Simulation summary

- ilmenite-type NiMnO3 in R-3: r2SCAN+U lowest energy among non-FM spin configurations, referenced to FM -62 meV per magnetic atom
- Nd3Ni2TaO9 in P21/c: r2SCAN+U (remark: 4f moments left out) lowest energy among non-FM spin configurations, referenced to FM -59 meV per magnetic atom